Calculated properties

Sc4Rh5In (space group P4/mmm) by PBEsol → elastic stiffness c44 64.32 GPa, isotropic Poisson ratio (VRH) 0.316, longitudinal wave speed c_L in a polycrystal 5.439 km s⁻¹, polycrystalline transverse sound velocity 2.819 km s⁻¹, θ_D from the mean sound velocity 371.6 K